Computed values

* β-N₄Si₃(0001) slab (P6₃/m, no. 176), slab thickness = 4.4 Å: r²SCAN+D4 surface energy 3.4 J m⁻² [observed: N4Si3 (phase not stated): mean surface energy 1.8 J/m² (powder, clean, not oxidised)]
* O₅TaV(010) slab (P2₁/m, no. 11), slab thickness = 3.7 Å: PET-MAD-S 1.6 (machine-learned potential) surface energy 0.6 J m⁻²
* rocksalt NTi(001) slab (Fm3̄m, no. 225), slab thickness = 10.6 Å: DFT-PBE surface energy 1.2 J m⁻²
* aurostibite (AuSb₂), (001)-oriented surface, slab thickness = 10.0 Å: DFT-PBEsol surface energy 0.4 J m⁻²
* β-Sn(001) slab (I4₁/amd, no. 141), slab thickness = 4.0 Å: DFT-r2SCAN surface energy 0.5 J m⁻² [observed: Sn (I41/amd): mean surface energy 0.685 J/m² (at the melting point)]
* Cl₅Li₂Lu(100) slab (I4/m, no. 87), slab thickness = 4.0 Å: PET-MAD-S 1.6 (machine-learned potential) surface energy 0.6 J m⁻²
* ordered Ga₀.₈Al₀.₂As(100) slab (I4̄, no. 82), slab thickness = 18.0 Å: DFT-PBEsol surface energy 1.0 J m⁻²
* ThB6 (Pm-3m), (311) surface, 4.9 Å film: r²SCAN+D4 surface energy 2.5 J m⁻²
* MnP-type CrP(001) slab, slab thickness = 11.8 Å: PET-OMAD-S (machine-learned potential) surface energy 2.5 J m⁻²
* SrAl4 (I4/mmm), (100) surface, 6.6 Å film: PET-MAD-S 1.6 (machine-learned potential) surface energy 0.9 J m⁻²
* ordered Zr₀.₅Ti₀.₅Si₀.₅Ge₀.₅(001) slab (P2₁/m, no. 11), slab thickness = 13.6 Å: PW91 (remark: doubtful: it includes the strain energy of another functional's geometry) surface energy 2.4 J m⁻²
* ordered Sn₀.₅Si₀.₅O₂(100) slab (Pmn2₁, no. 31), slab thickness = 7.4 Å: MACE-MPA-0 (machine-learned potential) surface energy 1.3 J m⁻²
* CdO (Fm-3m), (001) surface, 18.8 Å film: DFT (LDA) surface energy 0.9 J m⁻² [observed: CdO (Fm-3m): mean surface energy 0.5 J/m² (rough surface enthalpy from heat of dissolution of powder, heat of solution calorimetry)]
* galena (PbS) (Fm-3m), (110) surface, 8.5 Å film: SCAN (remark: doubtful: it includes the strain energy of another functional's geometry) surface energy 0.3 J m⁻²
* B2 CoGa(110) slab (Pm3̄m, no. 221), slab thickness = 12.2 Å: WC (remark: doubtful: it includes the strain energy of another functional's geometry) surface energy 1.8 J m⁻²
* ordered Hg₀.₇₅Zn₀.₂₅Se₀.₅Te₀.₅(010) slab (Cm, no. 8), slab thickness = 8.7 Å: WC (remark: doubtful: it includes the strain energy of another functional's geometry) surface energy 0.3 J m⁻²